zinc-blende Si0.5Ge0.5, point defect Cd_Si, atomically ordered alloy, net magnetization 2 μB/cell (q = 0), 1 μB/cell (q = -1); r2SCAN (remark: the spin is unsure; less sure for a partly filled level; this method missed its lab check); transition level above valence band (0/-1) 0.22 eV; transition level below conduction band (0/-1) 0.56 eV
gas-phase ion-pair formation e⁻ + BCl3(NMe3) → BCl2(NMe3)⁺ + Cl⁻ + e⁻; B2GP-PLYP-D3(BJ)//ωB97X-D3(BJ) (remark: not checked against measurements); thermochemical threshold energy at 0 K 6.48 eV
gaseous Co(PF3)3, name: tris(trifluorophosphine)cobalt; r2SCAN-D4//ωB97X-D3(BJ) (remark: not checked against measurements; the double hybrid and the other functionals disagree); vertical electron affinity 1.79 eV; adiabatic electron affinity 2.67 eV; anion vertical detachment energy 3.56 eV
amorphous TiO2 with 4.1×10¹⁴ OH/cm², reaction [C5H6N]* + Ru(tmm)(CO)3 → [C5H6N]Ru(tmm)(CO)2* + CO (Ru(tmm)(CO)3 = tricarbonyl(trimethylenemethane)ruthenium) at a full inhibitor layer of pyridine (bound by pyridine + H* → C5H6N*; 1.4 per nm²), simulation cell cross-section 1.46 nm²; HSE06-D3(BJ)//r2SCAN+rVV10 (remark: not checked against measurements; from a constrained structure, not a true saddle; one patch of a glass that a learned potential made; the reference layer relaxed to a lower form); transition-state energy (relative to the separated reactants) 1.86 eV; activation barrier (from the adsorbed state) 2.70 eV
O vacancy near the interface of monoclinic HfO2 with its (001) face on amorphous SiO2, at a depth of 4.6 Å in amorphous SiO2 from interface 2, 2-fold coordinated by Si; HSE06 (remark: one site in one model); net spin moment (charge state +2) 0.00 μB; shortest distance across the vacancy, Si-Si (charge state +2) 3.81 Å
transition state for gas-phase ligand exchange between GeCl4 and SiH2Cl2 to give GeHCl3 and SiHCl3, on the singlet potential energy surface; ωB97X-D3(BJ); Si-Cl distance (forming bond) 2.28 Å; Si-Cl Mayer bond order (forming bond) 0.71
gas-phase reaction Ru(dmbd)(CO)2 + SiH3NHSiH3 → RuH(N(SiH3)2)(dmbd)(CO)2, second reactant: a molecular model of an imide bridge; surface modeled: silicon nitride; dmbd: 2,3-dimethylbutadiene; ωB97X-D3(BJ) (remark: the new group bends back onto the metal, which a surface may not allow); H-N distance (broken bond, in the product) 2.79 Å; H-N Mayer bond order (broken bond, in the product) 0.00; Ru-H distance (new bond in the product) 1.59 Å; Ru-H Mayer bond order (new bond in the product) 0.84; Ru-N distance (new bond in the product) 2.15 Å; Ru-N Mayer bond order (new bond in the product) 0.45
the gas-phase dissociation RhCp(C4H6) → RhCp + 1,3-C4H6, ligand: butadiene; r2SCAN-D4//ωB97X-D3(BJ) (remark: not checked against measurements); bond dissociation energy at 0 K 3.53 eV